Computed values

With r2SCAN+rVV10, we obtain for a gain peak (mostly the rock of CH3 bonded to O) in the infrared difference spectrum (after less before, reacting groups only, field normal to the surface, 20 cm-1 line width) of the step Si-H* + Si(nPr)(OMe)3 → Si-Si(nPr)(OMe)2* + MeOH on (2×1)-reconstructed Si(100) surface with each dimer atom capped by a single H (simulation cell of 1.2 nm²) (remark: not checked against measurements; this method's intensities are noisy on Si and Ge, and weak ones by twofold or more; the product may have lower forms) an IR intensity gain per cell, expressed as a single line of equal peak height of 2.1 km/mol.

With r2SCAN+rVV10, we obtain for a gain peak (mostly the skeletal bend at C bonded to two C and Si) in the infrared difference spectrum (after less before, reacting groups only, field normal to the surface, 20 cm-1 line width) of the step O-H* + SiPh(OMe)3 → O-SiPh(OMe)2* + MeOH on a-SiO2 (4.1 OH/nm²) (simulation cell of 1.5 nm²) (remark: not checked against measurements; one small patch, and a learned potential made the glass; the product may have lower forms) an IR intensity gain per cell, expressed as a single line of equal peak height of 14 km/mol.